[PBEsol] GeSi₅N₈ (Pm, no. 6), under biaxial strain of -1.2% in the (010) plane: cell parameter a = 7.603 Å, b lattice parameter = 2.965 Å, unit cell dimension c = 7.638 Å, density ρ = 3.611 g cm⁻³, mean NN distance = 1.735 Å, shortest N–neighbor distance in the first coordination shell = 1.712 Å
[PBE] TiO2 (P3121), at 5 GPa: cell parameter a = 5.106 Å, unit cell dimension c = 5.763 Å, density ρ = 3.058 g cm⁻³, mean NN distance = 1.814 Å, average distance from the Ti site to its 4 nearest neighbors = 1.818 Å; vs observed: TiO2 (phase not stated) at ambient pressure: density = 4.26 g/cm³
[r2SCAN] HfSi₃C₄ (P3m1, no. 156), under 15 GPa: cell parameter a = 3.106 Å, unit cell dimension c = 20.87 Å, density ρ = 5.921 g cm⁻³, mean NN distance = 1.893 Å, shortest C–neighbor distance in the first coordination shell = 1.833 Å, distance from carbon to the furthest atom in its first coordination sphere = 2.125 Å
[r2SCAN] In3AlSb4 (Cm), +1% biaxial strain in the (010) plane: cell parameter a = 30.22 Å, b lattice parameter = 4.547 Å, unit cell dimension c = 7.981 Å, density ρ = 5.219 g cm⁻³, mean NN distance = 2.770 Å, shortest Sb–neighbor distance in the first coordination shell = 2.701 Å